First-principles data

TM predicts that Bi replacing Zr in tetragonal ZrCo2Si2 (space group I4/mmm) (on 1 of 5 sublattice sites) has a density of states within about 0.4 eV of the Fermi level of 0.555 states/eV per atom. DFT-PBEsol gives neutral interstitial Li in tetragonal ZnK3F6 (space group I4/m) (relative to the pure elements, supercell of 30 atoms) a formation energy of -4.78 eV. PET-OMat-S (machine-learned potential) gives monoclinic SnTlTi (space group P21/m) a volume of 24.7 Å³ per atom. DFT-PBEsol predicts that a (100)-oriented film of IrRu3Hf4 (approx. thickness: 11 Å, orientation: {110} (parent cubic basis)) has a lattice constant a of 4.559 Å, a lattice constant b of 12.81 Å, a mean distance to the nearest neighbour of 2.717 Å and a height between the outermost atoms of 9.211 Å.